First-principles data

Calculations on the CTB on (111) in cubic gallium arsenide (GaAs) (space group F-43m, cubic) (rotational twin, ε_zz = +3% (z normal to the twin plane), with the work term at that fixed stress included) with r²SCAN yield an expansion normal to the fault of 0.01 Å and a step in an electron's potential energy across the fault (going towards the cation face) of -0.002 eV.
With r²SCAN, we obtain for the twinned slab bounded by two (111) twin boundaries three interplanar spacings apart in cubic beryllium telluride (BeTe) (space group F-43m, cubic) (both boundaries taken together) an expansion normal to the fault of 0.039 Å and a step in an electron's potential energy across the fault (going towards the cation face) of -0.043 eV.
With r²SCAN, we obtain for the prismatic stacking fault on (11-20) in ZnO (space group P63mc) (with a shift of 1/2[1-101]) an expansion normal to the fault of 0.215 Å.
With r²SCAN, we obtain for the (0001) lamella of four cubic-stacked layers in hexagonal zinc sulfide (ZnS) (space group P63mc, hexagonal) (both boundaries taken together) an expansion normal to the fault of -0.035 Å and a step in an electron's potential energy across the fault (going towards the cation face) of -0.043 eV.